According to DFT-r2SCAN, AuCu₄Zn₈ (I4/mmm) has an ε_2^inter(0.5 eV) of 81, an ε_2^inter(0.75 eV) of 65, an ε_2^inter(1 eV) of 49, an ε_2^inter(1.25 eV) of 57, an ε_2^inter(1.5 eV) of 56 and an ε_2^inter(2 eV) of 31.